one Rh atom on free-standing monolayer 1T-ZrS2 with two S vacancies, one in each face and as close as they can be, at its deepest site by r2SCAN+rVV10 (remark: the spin state depends on the k-mesh) -> Rh magnetic moment (Hirshfeld) 0.00 Bohr magnetons, total spin magnetic moment 1 Bohr magnetons